Simulation summary

We ran HSE06 on CrO6Sr2W [#12] (remark: the magnetic order is undecided) and found that its largest local moment is 2.34 μB, its saturation magnetization is 0.19 T and its E(lowest non-FM order) − E(FM) is 104 meV per magnetic atom.